Compound; Symmetry; Case; Functional; Remark; Result
RuMo15W16; Immm; neutral missing Mo atom, Mo-rich; r²SCAN; -; formation energy 2.96 eV
Ga23Ge2As23; P3m1; -; r²SCAN; -; volume 22.8 Å³ per atom
YCoGa; Pnma; -; r²SCAN; -; "largest atomic moment 1.48 μB; magnetisation 0.00 T; size of the spin polarisation at Fermi level 0.00 %; lead of parallel spins over the best other order -90 meV per magnetic atom"
AlIn2Ni2; P-3m1; -; PBEsol; -; net magnetic moment 0.00 μB per atom
Li2Ca5(CO3)6·2H2O; Pc; (100) facet; HSE06, as a correction to r2SCAN+rVV10; from the mean of two unlike faces; "ionisation energy by HSE06 6.85 eV; electron affinity by HSE06 at the most stable face -0.17 eV"
GaPtSe3; P-3m1; -; HSE06; -; "calculated least direct gap 1.46 eV; calculated band gap with spin-orbit coupling 0.91 eV"
LuLa4ON4; C2/m; (001) facet; r2SCAN+rVV10; -; work function 2.65 eV
Be2CdMgS4; Pc; substitutional P impurity at the S site; the study of a defect (r2SCAN, against HSE06's band edges, with one trapped carrier's self-interaction removed); -; defect's formation energy in mid-gap, under the growth that favours it 1.01 eV